Simulation summary

Formula, Space group, Method, Result
GaF₃, "Pnma, no. 62", r2SCAN shifted to the HSE06 gap, photon energy hν at the 1 per micron onset of direct absorption 8.04 eV; computed offset of the absorption onset above the band gap 0.33 eV; photon energy hν at the 10 per micron onset of direct absorption 8.42 eV; α at 589 nm (direct transitions only) 0.00 per μm; η_max of an ideal 0.5 μm thick solar cell (direct transitions only) 0.0 %
Sc₅AuSe₄, "I4/m, no. 87", DFT-r2SCAN, elastic tensor component C11 163 GPa; elastic tensor component C12 48.8 GPa; elastic tensor component C13 31.0 GPa; elastic tensor component C33 198 GPa; elastic tensor component C44 35.0 GPa; elastic tensor component C66 47.6 GPa